First-principles data

crystal  space group  theory  result
ScNbN2  P-6m2  r²SCAN  density of states within about 0.4 eV of the Fermi energy 0.181 states/eV per atom; E − E(P63/mmc ordering) 181.2 meV atom⁻¹
MnPdPt2Ni2  P2/m  r²SCAN  density of states within about 0.4 eV of the Fermi energy 0.934 states/eV per atom; highest spin magnetic moment among all atomic sites 3.931 Bohr magnetons